Computed values

[RPBE against the same mixture] PbMo6S8 Chevrel phase, compare: mixture: energy in RPBE above the mixture of its competing phases = 41 meV per atom
[r²SCAN+rVV10] HgSb2S4 [C2/m, no. 12]: volume = 26.9 Å³/atom
[r²SCAN+rVV10] BaZr2S4 [I4/mmm, no. 139]: density = 4.46 g/cm³, energy above competing phases = 49 meV/atom, cohesive energy = 5.83 eV/atom, states at Fermi level = 0.19 per eV per atom
[the learned potential PET-MAD, at its own relaxed structure and not DFT's] CuZn4 [P-3m1]: volume in a learned potential, at its own relaxed structure = 13.50 Å³ per atom, formation energy in a learned potential, at its own relaxed structures = -0.031 eV per atom, energy above rivals in a learned potential, at its own relaxed structures = 55 meV per atom
[VASP (r²SCAN)] GaP with 2×10¹⁶ cm⁻³ Zn at +0.6% strain: binding energy = 52.6 meV, rms radius = 2.16 nm, freeze-out temperature = 139 K
[r2SCAN meta-GGA] CuGaCl4 [P-43n]: electronic permittivity by r2SCAN = 2.57
[r2SCAN meta-GGA] half-Heusler MnNiSb [F-43m]: net moment = 1.35 μB/atom; vs expt.: saturation moment per atom = 1.33 μB (C1_b half-Heusler)
[r2SCAN meta-GGA] Li2Ac3Rh7(10-12) [P63/mmc, no. 194]: work function = 3.00 eV
[r²SCAN+rVV10] CsSb4O6I [P6/mmm, no. 191]: volume = 23.1 Å³/atom
[r²SCAN+rVV10] SrBNCl2 [P-3m1, no. 164]: net moment = 0.00 μB/atom
[r2SCAN meta-GGA] Y2Pd2Cd [P4/mbm, no. 127], H interstitial defect: binding energy of one added H atom = 0.18 eV, volume that one added H atom takes up = 3.2 Å³, change of the cell's net moment with one H atom added = 0.00 μB
[r2SCAN meta-GGA] MgZrTeO6 [P321], neutral O vacancy: change of the net moment by a vacancy = 0.00 μB